Computed values

MACE-MPA-0 (machine-learned potential) predicts that Mn5Pt in Cmmm has a formation energy of -0.12 eV per atom.